Relaxed structures from a DFT study of In on P's site near the interface of Al2O3 on In-terminated InP(001)

They can include metastable forms and reference structures, such as a clean host or a free molecule. Learned potentials proposed many of the starting structures, and made any amorphous part.

A periodic cell (Al58H2In57O98P47, charge +4), relaxed in r2SCAN:
262
Lattice="11.8136 0 0 0 11.8136 0 0.3338 0.4991 31.6408" pbc="T T T"
In 0.47 0.065 0.018
In 6.55 5.634 0.001
O 7.51 10.586 0.035
In 2.626 3.206 0.073
In 11.534 6.084 0.067
In 5.849 11.766 0.378
In 8.806 9.071 0.55
In 2.965 9.124 1.017
P 4.489 4.645 1.385
P 7.361 1.682 1.562
P 10.499 10.662 1.628
P 1.533 1.632 1.787
P 1.345 7.359 1.769
P 7.303 7.413 1.759
P 10.478 4.777 2.023
P 4.508 10.635 2.159
In 11.354 2.6 2.851
In 3.457 6.294 2.93
In 5.902 3.259 3.028
In 8.846 0.132 3.06
In 11.761 9.16 3.202
In 8.769 6.129 3.359
In 6.002 8.942 3.354
In 2.892 0.295 3.462
In 0.52 5.561 3.738
P 4.526 1.793 4.678
P 7.313 4.587 4.715
P 10.33 7.652 4.741
P 7.462 10.53 4.684
P 10.186 1.571 4.765
P 4.423 7.585 4.823
P 1.453 10.505 4.766
In 5.973 0.215 6.185
In 11.79 0.178 6.218
In 8.801 3.161 6.216
In 5.952 6.093 6.252
In 2.944 9.11 6.274
In 8.88 9.154 6.308
In 3.249 2.976 6.49
In 11.691 6.315 6.498
P 1.459 1.695 7.664
P 7.393 1.681 7.715
P 10.313 4.609 7.692
P 7.405 7.615 7.685
P 4.469 10.583 7.664
P 4.471 4.706 7.773
P 1.531 7.649 7.785
P 10.365 10.578 7.759
In 2.987 0.22 9.202
In 8.88 0.241 9.243
In 11.838 3.185 9.223
In 8.873 6.157 9.214
In 5.929 9.103 9.197
In 5.963 3.17 9.251
In 2.973 6.138 9.287
In 11.819 9.117 9.278
P 4.446 1.71 10.655
P 10.383 1.702 10.674
P 1.473 4.671 10.677
P 7.428 4.678 10.668
P 4.49 7.609 10.671
P 10.369 7.591 10.682
P 1.499 10.598 10.675
P 7.411 10.555 10.661
In 5.969 0.26 12.148
In 2.973 3.202 12.144
In 2.962 9.068 12.12
In 11.841 0.235 12.222
In 8.93 3.217 12.153
In 11.837 6.137 12.222
In 5.974 6.155 12.203
In 8.884 9.078 12.163
P 4.462 10.545 13.499
P 1.489 1.783 13.618
P 7.45 1.763 13.582
P 4.47 4.653 13.598
P 1.506 7.641 13.643
P 10.333 10.548 13.635
P 10.388 4.639 13.673
P 7.488 7.585 13.672
In 3.03 0.251 14.937
In 5.99 9.18 15.006
In 8.912 0.304 15.103
In 5.937 3.179 15.103
In 2.999 6.124 15.079
In 11.837 3.191 15.229
In 8.943 6.074 15.217
In 11.757 9.032 15.155
P 4.608 7.59 16.45
P 1.412 10.737 16.372
P 4.64 1.466 16.458
P 7.287 10.77 16.489
P 1.568 4.702 16.607
P 10.407 1.64 16.685
P 7.421 4.571 16.658
P 10.487 7.45 16.759
In 2.973 9.123 17.466
In 8.824 9.125 17.577
In 3.052 2.935 17.665
In 6.325 6.445 17.971
In 0.35 0.415 18.199
In 8.845 2.992 18.194
O 1.48 7.959 18.359
In 6.043 0.35 18.479
In 0.469 6.171 18.465
O 7.284 8.123 18.617
O 1.504 2.033 18.781
O 4.452 3.313 19.148
O 7.779 1.4 19.156
H 9.623 4.085 19.285
O 2.633 10.173 19.304
O 8.596 10.248 19.389
O 3.383 5.995 19.649
Al 1.276 9.003 19.747
O 4.299 0.687 19.757
O 5.602 10.253 19.811
O 0.697 4.609 19.911
Al 7.108 9.308 19.935
Al 4.598 4.822 19.983
O 6.077 5.82 19.97
O 11.371 9.341 19.979
O 11.532 11.781 20.119
Al 1.105 2.926 20.235
Al 10.076 10.669 20.334
Al 3.944 10.851 20.314
O 11.726 6.968 20.643
Al 4.36 2.235 20.737
Al 7.949 1.418 20.965
O 11.394 2.475 21.007
O 6.233 2.166 21.136
Al 3.078 6.819 21.116
O 2.26 8.339 21.085
O 2.584 2.94 21.218
O 9.513 0.466 21.353
Al 0.442 5.512 21.394
O 7.139 8.252 21.408
Al 6.192 6.722 21.527
Al 10.936 8.355 21.502
O 4.75 4.022 21.576
O 8.51 3.071 21.693
O 9.554 9.595 21.661
Al 11.352 0.804 21.787
O 3.162 10.665 21.985
Al 10.237 3.272 22.119
Al 6.678 3.684 22.108
O 2.111 5.667 22.134
O 4.528 6.925 22.13
O 7.287 11.96 22.167
O 4.248 1.197 22.352
O 10.914 4.899 22.389
O 1.21 0.913 22.547
O 6.917 5.45 22.549
Al 3.06 4.079 22.571
O 9.823 7.404 22.639
Al 2.153 9.267 22.607
Al 8.439 8.593 22.702
O 0.332 9.085 22.66
Al 5.928 1.097 22.796
Al 8.928 11.515 23.019
Al 2.83 12.15 22.988
O 10.819 11.509 23.259
O 10.927 2.333 23.462
O 6.489 2.702 23.577
Al 10.241 6.029 23.619
O 1.586 3.736 23.743
O 4.13 4.765 23.85
O 2.883 8.124 23.783
Al 0.988 2.062 23.929
Al 3.8 6.576 23.909
O 8.511 9.996 23.905
Al 11.769 10.245 23.958
O 7.57 7.716 24.069
O 8.769 1.095 24.216
Al 7.26 6.003 24.224
O 1.777 10.351 24.243
O 2.748 1.256 24.538
O 8.941 5.191 24.452
O 6.073 0.477 24.599
O 11.712 6.388 24.566
Al 7.269 1.763 24.815
Al 1.162 5.116 24.825
O 5.271 6.801 24.89
Al 10.253 1.624 25.083
Al 2.405 8.993 25.244
Al 8.163 8.965 25.317
O 12.033 1.457 25.41
Al 5.014 4.688 25.373
O 6.774 4.784 25.43
O 2.594 5.957 25.367
O 10.991 9.56 25.386
O 6.347 9.601 25.641
O 9.443 7.605 25.771
Al 11.385 7.777 25.848
Al 8.477 4.116 25.877
Al 3.671 1.485 26.018
O 10.145 3.281 26.006
Al 5.418 8.163 26.021
Al 6.019 11.281 26.038
O 4.551 3.079 26.133
O 7.758 2.491 26.312
O 1.018 4.304 26.432
O 1.259 8.343 26.398
O 3.751 8.754 26.361
O 9.714 0.453 26.578
Al 10.285 10.48 26.841
O 4.533 11.901 26.76
Al 0.779 0.958 26.947
O 4.477 5.425 27.04
O 8.609 9.704 26.953
Al 2.614 5.119 27.077
O 11.139 6.506 27.148
Al 11.421 3.544 27.189
Al 9.391 6.608 27.201
O 12.084 11.16 27.191
O 2.379 1.504 27.285
O 6.556 7.553 27.324
O 8.643 5.042 27.414
O 6.881 12.054 27.442
Al 8.356 1.252 27.613
Al 2.653 8.105 27.745
Al 4.76 3.742 27.877
O 11.561 1.95 28.047
O 2.001 6.44 28.096
Al 5.512 6.415 28.306
Al 7.815 8.762 28.299
O 10.901 9.317 28.327
O 3.018 3.858 28.385
Al 5.314 0.509 28.493
Al 0.343 6.087 28.474
O 4.833 2.187 28.627
O 4.219 7.7 28.621
O 6.095 4.718 28.669
O 8.933 7.382 28.681
Al 0.493 10.261 28.655
Al 7.805 4.406 28.845
O 11.608 4.41 28.776
O 2.091 9.525 28.844
Al 3.018 1.993 28.905
O 8.336 2.722 28.887
O 6.479 9.739 29.035
O 9.076 12.16 29.147
Al 10.714 0.978 29.301
O 3.644 12.016 29.337
Al 10.183 8.287 29.647
O 11.662 7.115 29.738
Al 5.296 8.611 29.696
O 11.854 11.553 29.833
O 8.792 9.512 29.86
Al 7.763 11.012 29.866
O 6.157 7.096 29.998
Al 3.049 10.54 29.969
O 6.354 12.198 29.975
Al 0.405 3.4 30.103
O 1.702 2.171 30.159
O 10.828 2.279 30.617
O 8.139 4.79 30.586
O 4.256 9.488 30.766
H 4.279 2.882 30.918
In 8.748 2.762 30.972
O 1.105 4.642 31.188
O 2.121 10.806 31.446
O 10.364 8.106 31.458

A periodic cell (Al58H2In57O98P47, charge +4), relaxed in r2SCAN:
262
Lattice="11.8136 0 0 0 11.8136 0 0.3338 0.4991 31.6408" pbc="T T T"
In 2.692 3.225 0.013
In 6.608 5.746 0.007
O 7.516 10.624 0.027
In 11.477 6.071 0.14
In 5.836 11.793 0.344
In 8.843 9.155 0.55
In 2.869 9.041 0.955
P 9.967 4.473 1.441
P 7.339 1.66 1.544
P 4.491 4.722 1.484
P 10.56 10.727 1.68
P 1.309 7.314 1.815
P 7.348 7.47 1.77
P 1.553 1.73 1.91
P 4.465 10.572 2.055
In 11.265 2.867 2.769
In 6.024 3.27 3.026
In 3.316 6.376 3.022
In 8.886 0.219 3.079
In 8.868 6.005 3.177
In 11.798 9.091 3.188
In 5.996 8.98 3.321
In 2.927 0.16 3.465
In 2.625 3.568 3.51
P 10.326 7.566 4.631
P 7.495 10.55 4.644
P 10.267 1.675 4.724
P 4.558 1.753 4.662
P 7.377 4.622 4.7
P 4.465 7.621 4.837
P 1.434 10.469 4.787
In 6.044 0.16 6.217
In 11.791 0.203 6.188
In 8.825 3.167 6.205
In 5.991 6.111 6.232
In 8.908 9.086 6.198
In 2.959 9.103 6.284
In 3.276 2.965 6.524
In 11.572 6.399 6.468
P 1.471 1.68 7.665
P 7.418 1.687 7.707
P 10.34 4.607 7.684
P 1.529 7.603 7.742
P 7.435 7.623 7.673
P 4.48 10.582 7.671
P 10.363 10.55 7.686
P 4.519 4.706 7.757
In 3.002 0.218 9.209
In 8.906 0.208 9.21
In 11.859 3.185 9.22
In 8.89 6.156 9.208
In 5.952 9.091 9.19
In 11.828 9.114 9.232
In 5.985 3.166 9.251
In 2.983 6.118 9.265
P 4.461 1.713 10.654
P 10.392 1.687 10.65
P 1.49 4.667 10.676
P 7.447 4.677 10.665
P 4.494 7.599 10.65
P 10.387 7.599 10.666
P 1.504 10.582 10.655
P 7.426 10.553 10.652
In 5.984 0.256 12.144
In 2.985 3.199 12.148
In 8.946 3.204 12.143
In 2.971 9.058 12.108
In 11.85 0.226 12.207
In 11.848 6.14 12.212
In 5.981 6.151 12.193
In 8.898 9.075 12.155
P 4.468 10.54 13.488
P 1.494 1.774 13.61
P 7.459 1.762 13.579
P 4.481 4.653 13.597
P 1.515 7.639 13.64
P 10.342 10.546 13.63
P 10.398 4.637 13.662
P 7.494 7.584 13.662
In 3.037 0.245 14.934
In 5.996 9.177 15.002
In 8.92 0.3 15.101
In 5.946 3.178 15.104
In 3.007 6.123 15.079
In 11.843 3.187 15.224
In 8.949 6.071 15.21
In 11.765 9.032 15.154
P 1.417 10.737 16.373
P 4.643 1.465 16.457
P 4.613 7.59 16.451
P 7.291 10.768 16.487
P 1.573 4.699 16.604
P 10.411 1.638 16.683
P 7.429 4.571 16.657
P 10.49 7.449 16.755
In 2.976 9.121 17.471
In 8.826 9.124 17.58
In 3.052 2.93 17.669
In 6.329 6.443 17.975
In 0.35 0.413 18.204
In 8.848 2.987 18.196
O 1.478 7.96 18.36
In 6.042 0.349 18.483
In 0.474 6.168 18.465
O 7.287 8.122 18.62
O 1.502 2.032 18.785
O 7.774 1.402 19.16
O 4.447 3.316 19.153
H 9.621 4.083 19.287
O 2.63 10.174 19.306
O 8.591 10.252 19.389
O 3.374 5.999 19.655
Al 1.271 9.004 19.748
O 4.297 0.69 19.76
O 5.599 10.253 19.81
O 0.693 4.609 19.912
Al 7.106 9.309 19.937
Al 4.59 4.825 19.989
O 6.069 5.825 19.974
O 11.365 9.342 19.978
O 11.522 11.785 20.122
Al 1.1 2.926 20.239
Al 10.069 10.671 20.339
Al 3.94 10.853 20.317
O 11.719 6.968 20.642
Al 4.357 2.238 20.743
Al 7.942 1.422 20.97
O 11.386 2.478 21.009
O 6.229 2.173 21.143
Al 3.071 6.823 21.122
O 2.252 8.342 21.089
O 2.577 2.941 21.224
O 9.505 0.467 21.36
Al 0.436 5.513 21.395
O 7.132 8.254 21.412
Al 6.183 6.725 21.534
Al 10.928 8.354 21.502
O 4.741 4.026 21.582
O 8.504 3.075 21.697
O 9.546 9.59 21.659
Al 11.34 0.808 21.794
O 3.153 10.667 21.987
Al 10.23 3.276 22.122
Al 6.673 3.688 22.116
O 2.102 5.669 22.136
O 4.52 6.93 22.138
O 7.279 11.964 22.172
O 4.245 1.198 22.354
O 10.909 4.901 22.393
O 1.2 0.914 22.547
Al 3.051 4.083 22.578
O 6.909 5.454 22.553
O 9.818 7.404 22.646
Al 2.14 9.271 22.611
Al 8.432 8.594 22.706
O 0.319 9.088 22.66
Al 5.926 1.104 22.805
Al 8.914 11.526 23.033
Al 2.823 12.156 22.983
O 10.804 11.511 23.27
O 10.919 2.332 23.462
O 6.483 2.709 23.588
Al 10.236 6.028 23.626
O 1.576 3.74 23.751
O 2.866 8.125 23.786
Al 0.981 2.064 23.931
O 4.118 4.771 23.856
Al 3.786 6.581 23.919
O 8.5 9.997 23.909
Al 11.752 10.242 23.963
O 7.563 7.715 24.073
O 8.753 1.111 24.225
Al 7.261 6 24.228
O 1.76 10.352 24.245
O 2.739 1.262 24.531
O 8.934 5.188 24.453
O 6.069 0.484 24.6
O 11.7 6.384 24.583
Al 7.257 1.776 24.839
Al 1.152 5.114 24.841
O 5.25 6.802 24.909
Al 10.245 1.628 25.088
Al 2.388 8.997 25.248
Al 8.154 8.961 25.324
O 12.026 1.465 25.413
Al 5 4.704 25.383
O 6.764 4.789 25.436
O 2.583 5.958 25.383
O 10.975 9.554 25.39
O 6.337 9.599 25.646
O 9.43 7.597 25.791
Al 8.474 4.125 25.888
Al 11.369 7.772 25.867
Al 3.66 1.488 26.01
O 10.141 3.287 26.014
Al 5.402 8.167 26.039
Al 6.017 11.282 26.033
O 4.535 3.084 26.136
O 7.749 2.505 26.344
O 1.013 4.299 26.448
O 1.247 8.34 26.403
O 3.735 8.77 26.363
O 9.712 0.464 26.57
O 4.527 11.907 26.747
Al 10.272 10.487 26.842
Al 0.76 0.958 26.95
O 8.6 9.708 26.955
Al 2.596 5.122 27.098
O 4.456 5.419 27.057
Al 11.41 3.547 27.206
O 11.129 6.502 27.172
Al 9.38 6.608 27.228
O 12.073 11.156 27.184
O 2.365 1.507 27.276
O 6.549 7.548 27.331
O 8.634 5.041 27.426
O 6.877 12.068 27.428
Al 8.361 1.26 27.634
Al 2.633 8.109 27.746
Al 4.75 3.738 27.88
O 11.557 1.953 28.062
O 1.98 6.444 28.117
Al 5.506 6.405 28.311
Al 7.814 8.767 28.306
O 10.895 9.305 28.329
O 3.007 3.85 28.418
Al 5.313 0.507 28.473
Al 0.326 6.087 28.509
O 4.83 2.186 28.634
O 4.206 7.698 28.597
O 6.093 4.7 28.657
O 8.924 7.389 28.703
Al 0.471 10.268 28.656
O 11.624 4.398 28.801
Al 3.021 1.965 28.892
Al 7.802 4.375 28.852
O 2.068 9.531 28.851
O 8.441 2.737 28.978
O 6.467 9.734 29.024
O 9.07 12.123 29.109
Al 10.672 1.002 29.31
O 3.638 12.015 29.3
Al 10.182 8.299 29.669
Al 5.27 8.618 29.672
O 11.607 7.069 29.789
O 11.818 11.563 29.818
O 8.775 9.513 29.867
Al 7.758 11.019 29.86
O 6.104 7.095 30.007
Al 3.034 10.562 29.955
O 6.333 12.175 29.954
Al 0.464 3.399 30.112
O 1.748 2.145 30.2
O 8.108 4.89 30.556
O 10.903 2.267 30.657
O 4.224 9.491 30.735
H 4.383 2.817 31.055
In 8.939 3.044 31.15
O 1.19 4.626 31.192
O 2.137 10.889 31.437
O 10.441 8.236 31.476
In 0.759 0.583 31.628

A periodic cell (Al58H2In57O98P47, charge +3, net moment 1 μB), relaxed in r2SCAN:
262
Lattice="11.8136 0 0 0 11.8136 0 0.3338 0.4991 31.6408" pbc="T T T"
In 0.489 0.048 0.026
In 6.586 5.646 -0.001
O 7.51 10.565 0.034
In 2.655 3.228 0.122
In 11.569 6.125 0.12
In 5.852 11.753 0.383
In 8.818 9.076 0.594
In 2.944 9.069 1.029
P 4.541 4.667 1.345
P 7.364 1.674 1.56
P 10.502 10.681 1.653
P 1.532 1.616 1.783
P 1.325 7.374 1.842
P 7.329 7.401 1.781
P 10.591 4.804 2.12
P 4.49 10.616 2.137
In 11.31 2.538 2.815
In 5.907 3.271 3.01
In 3.378 6.09 3.035
In 8.825 0.123 3.085
In 11.741 9.139 3.224
In 5.982 8.93 3.343
In 8.826 6.145 3.394
In 2.89 0.275 3.46
In 0.769 5.287 3.815
P 4.502 1.816 4.657
P 7.31 4.604 4.706
P 7.399 10.557 4.688
P 10.164 1.572 4.777
P 4.403 7.574 4.787
P 10.268 7.732 4.783
P 1.439 10.509 4.775
In 5.929 0.244 6.179
In 11.776 0.182 6.219
In 8.787 3.185 6.221
In 5.935 6.123 6.231
In 2.926 9.08 6.265
In 8.835 9.192 6.299
In 3.207 3.023 6.441
In 11.694 6.262 6.352
P 1.437 1.727 7.65
P 7.364 1.699 7.711
P 10.284 4.651 7.688
P 1.468 7.632 7.749
P 7.372 7.642 7.689
P 4.432 10.592 7.654
P 4.448 4.726 7.754
P 10.332 10.603 7.764
In 2.956 0.239 9.18
In 8.854 0.265 9.236
In 5.932 3.192 9.232
In 11.802 3.218 9.195
In 2.933 6.164 9.249
In 8.849 6.177 9.196
In 5.894 9.12 9.186
In 11.796 9.116 9.241
P 4.421 1.724 10.645
P 10.361 1.727 10.668
P 1.453 4.686 10.664
P 7.398 4.699 10.661
P 4.453 7.621 10.66
P 10.346 7.608 10.675
P 1.467 10.61 10.656
P 7.385 10.57 10.656
In 5.945 0.277 12.134
In 2.949 3.217 12.126
In 8.904 3.239 12.137
In 2.934 9.087 12.1
In 8.864 9.093 12.148
In 11.818 0.251 12.199
In 5.944 6.172 12.186
In 11.818 6.152 12.202
P 4.439 10.557 13.491
P 1.47 1.793 13.609
P 7.431 1.777 13.575
P 4.448 4.665 13.592
P 1.487 7.654 13.636
P 10.313 10.563 13.628
P 10.37 4.655 13.666
P 7.466 7.598 13.663
In 3.012 0.265 14.928
In 5.971 9.193 14.992
In 8.896 0.319 15.092
In 5.919 3.192 15.091
In 2.98 6.137 15.069
In 11.74 9.046 15.141
In 11.822 3.205 15.214
In 8.925 6.088 15.206
P 4.597 7.599 16.443
P 1.397 10.747 16.371
P 4.628 1.475 16.453
P 7.274 10.779 16.485
P 1.556 4.71 16.605
P 10.394 1.654 16.678
P 7.405 4.581 16.653
P 10.476 7.46 16.753
In 2.961 9.133 17.455
In 8.812 9.134 17.567
In 3.047 2.947 17.662
In 6.311 6.456 17.967
In 0.335 0.432 18.191
In 8.833 3.004 18.187
O 1.481 7.958 18.362
In 6.043 0.356 18.471
In 0.457 6.176 18.463
O 7.281 8.127 18.618
O 1.504 2.036 18.781
O 4.453 3.311 19.149
O 7.78 1.402 19.155
H 9.609 4.093 19.285
O 2.644 10.169 19.305
O 8.604 10.247 19.389
O 3.394 5.993 19.65
Al 1.287 9.004 19.749
O 4.304 0.685 19.758
O 5.609 10.251 19.82
O 0.702 4.609 19.911
Al 7.115 9.309 19.939
Al 4.607 4.818 19.984
O 6.085 5.819 19.969
O 11.384 9.342 19.99
O 11.535 11.784 20.114
Al 1.111 2.927 20.236
Al 10.084 10.666 20.335
Al 3.952 10.848 20.316
O 11.726 6.963 20.644
Al 4.366 2.232 20.738
Al 7.955 1.415 20.964
O 11.401 2.474 21.011
O 6.24 2.163 21.137
Al 3.086 6.815 21.117
O 2.266 8.335 21.088
O 2.59 2.938 21.22
O 9.52 0.462 21.353
Al 0.447 5.509 21.395
O 7.147 8.248 21.411
Al 6.199 6.718 21.528
Al 10.945 8.353 21.507
O 4.757 4.018 21.577
O 8.518 3.066 21.696
O 9.559 9.589 21.659
Al 11.36 0.802 21.789
O 3.17 10.66 21.987
Al 10.245 3.269 22.127
Al 6.686 3.678 22.111
O 2.117 5.663 22.132
O 4.536 6.922 22.132
O 7.294 11.954 22.165
O 4.256 1.191 22.353
O 10.922 4.896 22.394
O 1.22 0.908 22.548
O 6.924 5.446 22.549
Al 3.066 4.076 22.575
O 9.834 7.4 22.644
Al 2.161 9.262 22.611
Al 8.447 8.587 22.705
O 0.34 9.078 22.668
Al 5.937 1.091 22.798
Al 8.936 11.51 23.021
Al 2.839 12.145 22.994
O 10.828 11.497 23.253
O 10.938 2.325 23.465
O 6.499 2.694 23.578
Al 10.252 6.027 23.628
O 1.594 3.731 23.746
O 4.139 4.762 23.85
O 2.892 8.121 23.785
Al 0.998 2.054 23.935
Al 3.806 6.572 23.915
O 8.521 9.989 23.907
Al 11.778 10.24 23.965
O 7.582 7.709 24.072
O 8.781 1.091 24.211
Al 7.271 5.995 24.226
O 1.788 10.349 24.244
O 8.949 5.181 24.447
O 2.759 1.255 24.541
O 6.087 0.468 24.596
O 11.723 6.38 24.575
Al 7.281 1.755 24.817
Al 1.171 5.107 24.835
O 5.279 6.796 24.892
Al 10.262 1.617 25.093
Al 2.418 8.991 25.249
Al 8.175 8.957 25.324
O 12.043 1.436 25.409
Al 5.021 4.689 25.379
O 6.783 4.779 25.43
O 2.604 5.95 25.371
O 11.003 9.554 25.392
O 6.357 9.596 25.638
O 9.461 7.591 25.771
Al 8.491 4.11 25.878
Al 11.4 7.771 25.861
Al 3.676 1.483 26.03
O 10.163 3.279 26.005
Al 5.431 8.158 26.026
Al 6.028 11.276 26.04
O 4.559 3.077 26.131
O 7.775 2.486 26.309
O 1.03 4.292 26.437
O 1.274 8.338 26.398
O 3.764 8.752 26.362
O 9.719 0.443 26.571
O 4.54 11.894 26.756
Al 10.298 10.473 26.852
Al 0.784 0.953 26.957
O 4.487 5.423 27.043
O 8.623 9.692 26.953
Al 2.622 5.115 27.089
Al 11.43 3.542 27.204
O 11.158 6.505 27.166
Al 9.408 6.604 27.21
O 12.094 11.152 27.199
O 2.385 1.502 27.293
O 6.574 7.545 27.316
O 8.66 5.036 27.411
O 6.89 12.053 27.436
Al 8.368 1.245 27.619
Al 2.666 8.103 27.753
Al 4.771 3.737 27.88
O 11.551 1.941 28.039
O 2.009 6.44 28.102
Al 5.533 6.412 28.309
Al 7.83 8.759 28.313
O 10.916 9.307 28.334
O 3.032 3.856 28.387
Al 5.325 0.5 28.499
Al 0.354 6.087 28.505
O 4.842 2.179 28.619
O 4.236 7.694 28.618
O 6.112 4.712 28.663
O 8.947 7.374 28.686
Al 0.503 10.259 28.67
Al 7.823 4.401 28.845
O 11.629 4.404 28.788
O 2.105 9.523 28.845
Al 3.026 1.993 28.924
O 8.346 2.715 28.885
O 6.478 9.74 29.022
O 9.09 12.154 29.145
Al 10.724 0.986 29.318
O 3.659 12.006 29.34
Al 10.189 8.284 29.663
Al 5.309 8.607 29.699
O 11.672 7.111 29.77
O 8.791 9.506 29.842
O 11.854 11.55 29.84
Al 7.774 11.005 29.872
O 6.187 7.1 29.983
Al 3.066 10.531 29.981
O 6.371 12.197 29.974
O 1.688 2.154 30.145
Al 0.423 3.408 30.134
O 10.83 2.291 30.621
O 8.172 4.794 30.574
O 4.266 9.471 30.772
H 4.227 2.837 30.902
In 8.753 2.767 30.98
O 1.132 4.651 31.202
O 2.128 10.787 31.442
O 10.362 8.119 31.467
